Calculated properties

Within G0W0@ωB97X-D3(BJ)//ωB97X-D3(BJ), gaseous BEtCl2 (name: dichloro(ethyl)borane) (remark: not checked against measurements) is found to have an EB of occupied level 10 (numbered from the HOMO, degenerate levels grouped) of 21.1 eV, an EB of occupied level 11 (numbered from the HOMO, degenerate levels grouped) of 24.6 eV, an EB of occupied level 12 (numbered from the HOMO, degenerate levels grouped) of 25.4 eV and an EB of occupied level 13 (numbered from the HOMO, degenerate levels grouped) of 26.4 eV. gaseous CFClBrI (name: bromochlorofluoroiodomethane) was studied in G0W0@ωB97X-D3(BJ)//ωB97X-D3(BJ) (remark: not checked against measurements), where its EB of occupied level 10 (numbered from the HOMO, degenerate levels grouped) equals 21.1 eV, its EB of occupied level 11 (numbered from the HOMO, degenerate levels grouped) equals 22.9 eV, its EB of occupied level 12 (numbered from the HOMO, degenerate levels grouped) equals 25.5 eV, its EB of occupied level 13 (numbered from the HOMO, degenerate levels grouped) equals 27.7 eV and its EB of occupied level 14 (numbered from the HOMO, degenerate levels grouped) equals 39.2 eV.